Simulation summary

[LAK with a full core hole on r2SCAN geometries] amorphous indium gallium zinc oxide with an atomic ratio of In:Ga:Zn = 5:1:6, O atom (neighbours Ga at 1.83 Å (which has 4 O), Zn at 2.05 Å (4 O), Zn at 2.08 Å (5 O), In at 2.25 Å (6 O)), defect-free, quenched sample 2, 1 eV broadening, energy scale calibrated to ZnO's measured peak (remark: such values missed their lab check; a learned potential made the glass): onset of the O K-edge absorption (where the cross-section reaches 0.25 Mb) = 532.40 eV, centroid of the O K-edge absorption (over 528 to 548 eV) = 538.39 eV, peak energy of the O K-edge absorption (1st of 2 peaks) = 534.6 eV, peak energy of the O K-edge absorption (2nd of 2 peaks) = 537.4 eV
[LAK with a full core hole on r2SCAN geometries] amorphous indium gallium zinc oxide with an atomic ratio of In:Ga:Zn = 5:1:3, O atom (neighbours Ga at 1.87 Å (which has 4 O), Zn at 2.00 Å (4 O), In at 2.15 Å (5 O), In at 2.43 Å (6 O)), defect-free, quenched sample 2, 1 eV broadening, energy scale calibrated to ZnO's measured peak (remark: such values missed their lab check; a learned potential made the glass): onset of the O K-edge absorption (where the cross-section reaches 0.25 Mb) = 532.52 eV, centroid of the O K-edge absorption (over 528 to 548 eV) = 538.18 eV, peak energy of the O K-edge absorption (1st of 2 peaks) = 534.7 eV, peak energy of the O K-edge absorption (2nd of 2 peaks) = 545.3 eV
[r2SCAN with a full core hole] low-density amorphous InGaZnO4 (5.24 g/cm³), O atom (neighbours Ga at 1.86 Å (which has 4 O), Zn at 1.95 Å (4 O), In at 2.11 Å (5 O)), defect-free, quenched sample 1, 1 eV broadening, energy scale calibrated to ZnO's measured peak (remark: such values missed their lab check; a learned potential made the glass): onset of the O K-edge absorption (where the cross-section reaches 0.25 Mb) = 531.71 eV, centroid of the O K-edge absorption (over 528 to 548 eV) = 538.47 eV, peak energy of the O K-edge absorption (1st of 3 peaks) = 534.0 eV, peak energy of the O K-edge absorption (2nd of 3 peaks) = 536.0 eV, peak energy of the O K-edge absorption (3rd of 3 peaks) = 544.9 eV
[r2SCAN with half a core hole] amorphous In-Ga-Zn oxide (In:Ga:Zn = 4:1:1), O atom (neighbours Ga at 1.87 Å (which has 5 O), In at 2.08 Å (6 O), In at 2.14 Å (5 O); 2.56 Å from the defect) at an O vacancy (charge 0; the missing O was bonded to 3 In and 1 Zn; nearest metals In at 1.7 Å, In at 2.1 Å, Zn at 2.3 Å, In at 2.4 Å and Zn at 3.3 Å), 1 eV broadening, energy scale calibrated to ZnO's measured peak (remark: such values missed their lab check; a learned potential made the glass; it may ionize in a larger cell): onset of the O K-edge absorption (where the cross-section reaches 0.25 Mb) = 531.95 eV, centroid of the O K-edge absorption (over 528 to 548 eV) = 538.72 eV, peak energy of the O K-edge absorption (1st of 2 peaks) = 533.9 eV, peak energy of the O K-edge absorption (2nd of 2 peaks) = 545.8 eV
[r2SCAN with half a core hole] amorphous In-Ga oxide (In:Ga = 3:1), O atom (neighbours Ga at 1.92 Å (which has 4 O), In at 2.07 Å (5 O), In at 2.24 Å (6 O)), defect-free, quenched sample 3, 1 eV broadening, energy scale calibrated to ZnO's measured peak (remark: such values missed their lab check; a learned potential made the glass): onset of the O K-edge absorption (where the cross-section reaches 0.25 Mb) = 531.49 eV, centroid of the O K-edge absorption (over 528 to 548 eV) = 538.10 eV, peak energy of the O K-edge absorption (1st of 3 peaks) = 533.3 eV, peak energy of the O K-edge absorption (2nd of 3 peaks) = 535.4 eV, peak energy of the O K-edge absorption (3rd of 3 peaks) = 537.7 eV
[r2SCAN with a full core hole] amorphous indium gallium zinc oxide with an atomic ratio of In:Ga:Zn = 10:1:1, O atom (neighbours Ga at 1.93 Å (which has 5 O), In at 2.09 Å (5 O), In at 2.13 Å (4 O), In at 2.50 Å (7 O)), defect-free, quenched sample 3, 1 eV broadening, energy scale calibrated to ZnO's measured peak (remark: such values missed their lab check; a learned potential made the glass): onset of the O K-edge absorption (where the cross-section reaches 0.25 Mb) = 531.88 eV, centroid of the O K-edge absorption (over 528 to 548 eV) = 538.53 eV, peak energy of the O K-edge absorption (1st of 2 peaks) = 535.6 eV, peak energy of the O K-edge absorption (2nd of 2 peaks) = 539.4 eV
[r2SCAN with a full core hole] amorphous indium gallium zinc oxide with an atomic ratio of In:Ga:Zn = 1:3:6, O atom (neighbours Ga at 1.89 Å (which has 4 O), Ga at 1.91 Å (4 O), Zn at 2.06 Å (5 O), Zn at 2.11 Å (4 O)), defect-free, quenched sample 1, 1 eV broadening, energy scale calibrated to ZnO's measured peak (remark: such values missed their lab check; a learned potential made the glass): onset of the O K-edge absorption (where the cross-section reaches 0.25 Mb) = 533.26 eV, centroid of the O K-edge absorption (over 528 to 548 eV) = 538.50 eV, peak energy of the O K-edge absorption (the only peak) = 535.5 eV
[LAK with a full core hole on r2SCAN geometries] amorphous indium gallium zinc oxide with an atomic ratio of In:Ga:Zn = 2:1:2, O atom (neighbours Zn at 1.98 Å (which has 4 O), In at 2.04 Å (4 O), In at 2.16 Å (5 O), Zn at 2.17 Å (5 O)), defect-free, quenched sample 1, rearranged to a lower form, 1 eV broadening, energy scale calibrated to ZnO's measured peak (remark: such values missed their lab check; a learned potential made the glass): onset of the O K-edge absorption (where the cross-section reaches 0.25 Mb) = 531.45 eV, centroid of the O K-edge absorption (over 528 to 548 eV) = 538.44 eV, peak energy of the O K-edge absorption (1st of 3 peaks) = 533.2 eV, peak energy of the O K-edge absorption (2nd of 3 peaks) = 535.5 eV, peak energy of the O K-edge absorption (3rd of 3 peaks) = 539.2 eV